transition-state theory on r2SCAN+rVV10 run on hydrogenated amorphous silicon carbide (a-SiC:H, 42 at.% H, Si40C44H60 cell), reaction Si-C + CH3OH → Si-OCH3 + H-C of one molecule with one Si-C bond, at one 1.91 Å bond picked for a low transition state, with the attacked Si bonded to 1 H and 3 C, and the leaving C to 1 H and 3 Si at angles of 101°, 103° and 131° to the bond (remark: not checked against measurements; the glass is a bond-switching model; no tunnelling or back reaction) finished: log₁₀ A (pre-exponential factor A in s⁻¹, with zero-point correction, 25 °C) = 12.9, decadic logarithm of the rate coefficient in s⁻¹ for a molecule in the site neighbouring the bond at 400 °C = 4.5, log10 of the rate in s⁻¹, normalized per bond, at the equilibrium gas loading for 1 bar and 400 °C = -7.1, log₁₀ A (pre-exponential factor A in s⁻¹, with zero-point correction, 400 °C) = 12.5, decadic logarithm of the rate coefficient in s⁻¹ for a molecule in the site neighbouring the bond at 900 °C = 7.8, log10 of the rate in s⁻¹, normalized per bond, at the equilibrium gas loading for 1 bar and 900 °C = -2.6
r2SCAN on HSE06 geometries run on ordered Hf0.5Zr0.5O2 (space group Pc, No. 7), Ti incorporated on the Hf sublattice neighboring F incorporated on the O sublattice, polar orthorhombic phase, Hf and Zr in alternate (001) planes, charge 0, spin 1/2, on the O site with 2 Hf and 1 Zr at a mean 2.11 Å, about C1 symmetry, nucleus: Zr with 7 O at 2.04 to 2.25 Å, 3.35 Å from the atom with the most spin finished: Voronoi spin population of the atom = 0.006 electrons
rev-vdW-DF2 run on 4H-SiC (0001) bearing a single OH on each uppermost Si atom, ordered monolayer of the aminosilane C10H17NSi (O-H* + R-SiMe2(NMe2) → O-SiMe2R* + HNMe2, R = phenyl), 3.05 molecules per nm², 2 per cell (remark: this kind of calculation missed its lab check; on the hexagonally stacked one of this polytype's two terraces; such tilts were far too large) finished: tail tilt ⟨θ⟩ from the surface normal = 31 degrees
DD-r2SCAN run on beta-Si3N4 (space group P63/m), Mg on Si's site next to Si on N's site, on the N site with 3 Si neighbours at a mean 1.73 Å, net spin 1 μB at charge 0 and 0 μB at charge -1, in a metastable form at charge 0 (remark: it has rearranged away from the named sites; such values missed their lab check) finished: relaxation energy in charge state 0, from the equilibrium geometry of charge state -1 = 1.09 eV, Huang–Rhys S of the final charge state 0 after a vertical transition at the geometry of charge state -1 = 30, effective phonon energy at charge 0, 0/-1 configuration coordinate = 32 meV, relaxation energy in charge state -1, from the equilibrium geometry of charge state 0 = 1.07 eV, Huang–Rhys S of the final charge state -1 after a vertical transition at the geometry of charge state 0 = 27, effective phonon energy at charge -1, 0/-1 configuration coordinate = 34 meV
optB86b-vdW on r2SCAN geometries run on W (space group Pm-3n, No. 223), Ir diffusing by the vacancy mechanism, on W's site, paired with a vacancy of W (remark: the same calculation in r2SCAN missed its lab check on differences between solutes) finished: diffusion activation energy at the equilibrium vacancy concentration = 6.62 eV, Ea for diffusion at constant cv = 3.01 eV
harmonic transition-state theory on r2SCAN+rVV10//rev-vdW-DF2 run on H abstraction from (CH3)2NNH2* to give CH3N(CH2)NH2* and H* on Ru(0001) bearing 1.3 PhEt per nm², 1.59 nm² cell, PhEt: ethylbenzene (remark: the same calculation in rev-vdW-DF2 missed its lab check on clean surfaces' barriers; may be too fast, as any rise to the separated fragments isn't counted) finished: log10 of the forward rate coefficient in s⁻¹ at 200 °C = 6.5, log10 of the forward rate coefficient in s⁻¹ at 300 °C = 7.6, log10 of the forward rate coefficient in s⁻¹ at 400 °C = 8.4
r2SCAN run on In-Ga-Zn oxide (amorphous, 3:1:1 metal atomic ratio), O atom (neighbours Ga at 1.85 Å (which has 3 O), In at 2.15 Å (5 O), In at 2.32 Å (5 O), In at 2.34 Å (5 O); 2.86 Å from the defect) at an O vacancy holding one H (charge 0; as H on metal; the missing O was bonded to 2 In and 2 Zn; nearest metals Zn at 1.8 Å, In at 2.1 Å, Zn at 2.5 Å, In at 2.5 Å and Zn at 3.7 Å) (remark: a learned potential made the glass; it may ionize in a larger cell; this form is never the stable one in HSE06) finished: s-like net spin within the atom's PAW radius = 0.007 electrons, p-orbital spin population in the atom's PAW sphere = 0.040 electrons
r2SCAN run on NbSi2 (space group P6222), free-standing 1.32 nm thick (0001) film, 6 atomic layers, 300 K, current along [10-10] (remark: not checked against measurements) finished: ballistic-limit G/W = 7.30 G₀/nm, G_ballistic/A = 0.429 ×10¹⁵ S/m², ballistic conductance per unit area relative to bulk = 1.25, relative conductivity σ/σ_bulk (constant-τ approximation, same τ for both) = 0.876
harmonic transition-state theory on rev-vdW-DF2 run on reaction Rh(cod)(Cp)* → Rh(cyclo[CCHCHCHCH])(cod)* + H* on Rh(211) precovered with 7.9 O per nm², 1.78 nm² cell, cod: 1,5-cyclooctadiene (remark: this method missed its lab check on clean surfaces' barriers; the surface itself rearranges; the layer rearranges into a higher form than its reference, and a lower one may exist; may be too fast, as any rise to the separated fragments isn't counted) finished: decadic logarithm of the reactive sticking coefficient at 300 °C in the absence of blocking by the layer = -4.9
r2SCAN+rVV10 run on amorphous SiO2 with 4.1 OH/nm², band of the antisymmetric C-H stretch of CH3 bonded to N (the 2nd highest in wavenumber of 3 such; 2 modes per cell) at the reacting site before the step O-H* + (O)2Hf(NEtMe)2* → (O)3Hf(NEtMe)* + HNEtMe (earlier: Hf(NEtMe)4 binds at O-H and loses NEtMe as HNEtMe, then the grafted group loses NEtMe as HNEtMe to another O-H), 1.5 nm² cell (remark: one small patch, and a learned potential made the glass) finished: d_avg of the bonds involved in the stretching mode = 1.097 Å, longitudinal interatomic force constant (Cartesian IFC) of the bond = 28.6 eV/Å²
optB88-vdW//rev-vdW-DF2 run on MoO2F2 adsorbed on Mo(110) precovered with 10.7 Si per nm², 1.12 nm² cell (remark: the same calculation in rev-vdW-DF2 missed its lab check on clean surfaces; the surface itself rearranges; an adsorbed state may be short-lived) finished: E_ads (negative if bound) = -2.27 eV
r2SCAN+rVV10 on rev-vdW-DF2 geometries run on adsorbate-free monoclinic ZrO2(-111) surface, ordered monolayer of the carboxylic acid C7HF5O2 (R-COOH → RCOO* + H*, R = pentafluorophenyl, H* on a surface anion), 3.38 molecules per nm², 3 per cell (remark: this kind of calculation missed its lab check; such changes were mostly too negative) finished: work function change upon coating (vacuum level shift, no band bending) = -0.14 eV